Simulation summary

Calculations on rhombohedral AlIn3P3Sb (No. 160) with DFT-HSE06 yield an a-axis length of 8.395 Å, a lattice parameter c of 10.37 Å, a theoretical density of 4.614 g/cc, a mean distance to the closest neighbouring atom of 2.500 Å and a mean In–neighbor distance (4 nearest neighbors) of 2.619 Å.
Calculations on trigonal PtHfSSe3 (No. 156) (+4.5% (0001) biaxial strain) with HSE06+D3 yield an a-axis length of 3.846 Å, a lattice parameter c of 11.23 Å, a theoretical density of 7.416 g/cc, a mean distance to the closest neighbouring atom of 2.571 Å, a smallest first-neighbour distance of sulfur of 2.571 Å and a distance from sulfur to the furthest atom in its first coordination sphere of 2.571 Å.
Calculations on Al2B4N3P3 (C222) with DFT-r2SCAN yield an a-axis length of 4.503 Å, a b lattice parameter of 13.43 Å, a lattice parameter c of 4.058 Å, a theoretical density of 3.142 g/cc, a mean distance to the closest neighbouring atom of 1.767 Å and a smallest first-neighbour distance of phosphorus of 2.011 Å.
Calculations on triclinic Ga2ZnSeSTe2 (No. 1) (-2% (100) biaxial strain) with DFT-r2SCAN yield an a-axis length of 5.765 Å, a b lattice parameter of 5.680 Å, a lattice parameter c of 6.726 Å, a theoretical density of 5.209 g/cc, a mean distance to the closest neighbouring atom of 2.413 Å and a smallest first-neighbour distance of sulfur of 2.299 Å.
Calculations on rhombohedral MoBa3O6 (No. 148) with DFT-HSE06 yield an a-axis length of 10.27 Å, a lattice parameter c of 11.98 Å, a theoretical density of 5.501 g/cc, a mean distance to the closest neighbouring atom of 2.135 Å and a mean Mo–neighbor distance (6 nearest neighbors) of 1.926 Å.
Calculations on rhombohedral MgCaAsCl (No. 166) with HSE06+D3 yield an a-axis length of 4.282 Å, a lattice parameter c of 37.46 Å, a theoretical density of 2.928 g/cc, a mean distance to the closest neighbouring atom of 2.693 Å, a smallest first-neighbour distance of calcium of 2.777 Å and a distance from calcium to the furthest atom in its first coordination sphere of 3.066 Å.
With DFT-HSE06, we obtain for monoclinic Ag2BaSiSTe3 (No. 8) an a-axis length of 9.306 Å, a b lattice parameter of 10.35 Å, a lattice parameter c of 6.719 Å, a theoretical density of 5.389 g/cc, a mean distance to the closest neighbouring atom of 2.531 Å and an angle β between the conventional lattice vectors a and c of 130.7 deg.
With DFT-r2SCAN, we obtain for rhombohedral WB2 (No. 166) an a-axis length of 3.010 Å, a lattice parameter c of 20.94 Å, a theoretical density of 12.46 g/cc and a mean distance to the closest neighbouring atom of 1.935 Å. In the lab, WB2 (hexagonal) shows a density of 12.75 g/cm³.